Computed values

crystal	symmetry	method	remark	magnetic moment [μB/atom]
CsBaBiTeO6	P4/nmm, tetragonal	DFT-r2SCAN	-	0.00
BaAcMgFeO5	P4mm	DFT-HSE06	-	0.00
Tl2Cu2SnSe4	Ibam	r2SCAN+rVV10	-	0.00
Ag4Cd2Al3 intermetallic	R3m, rhombohedral	DFT-PBEsol	-	0.00
BaSrTiO4 (barium strontium titanium oxide)	P4/nmm, tetragonal	DFT-HSE06	-	0.00
LiAg2GaAl2O6	R-3m, rhombohedral	DFT-r2SCAN	-	0.00
Lu6Nb3C8	P1	DFT-r2SCAN	-	0.05
SrLaMnAlO6	F-43m, cubic	r2SCAN+rVV10	-	0.00
MgAuAl intermetallic	F-43m, cubic	DFT-r2SCAN	-	0.00
CsIr2B2	Pmna	r2SCAN+rVV10	-	0.00
BaCuAu	P63/mmc	DFT-r2SCAN	-	0.00
RbBiS2	R-3m	HSE06+D3	-	0.00
Zr2Si2Te4Se3	P-1	r2SCAN+rVV10	-	0.00
tristrontium tellurate	R-3, rhombohedral	DFT-r2SCAN	-	0.00
Ti13S14	Pm	DFT-r2SCAN	the magnetic order is undecided	0.00
Sr3Bi2O6 (strontium bismuth oxide)	R-3, rhombohedral	DFT-r2SCAN	-	0.00
SrRh3O6 (strontium rhodium oxide)	C2/m, monoclinic	DFT-r2SCAN	the magnetic order is undecided	0.10
Y5GaTe4 (yttrium gallium telluride)	C2/c, monoclinic	r2SCAN+rVV10	-	0.00
Mg6Cd6Sn12P23H	P1, triclinic	HSEsol	-	0.00
Li2PdCu intermetallic	Fm-3m, cubic	DFT-r2SCAN	-	0.00
Hg3(BF4)2F4	R-3	HSE06+D3	-	0.00
MnFe intermetallic	Pmma, orthorhombic	DFT-r2SCAN	-	0.00
Ti8N7 (titanium nitride)	P4_332, cubic	DFT-PBEsol	-	0.00
dilithium tungstate	Fd-3m, cubic	DFT-r2SCAN	-	0.00